Be2Cd2ZnHgS6 (Cm) by GW (G₀W₀@r2SCAN) -> theoretical band-gap energy 2.51 eV
Al5N2P2As (No. 44) by GGA-PBEsol -> electron effective mass 0.38 m₀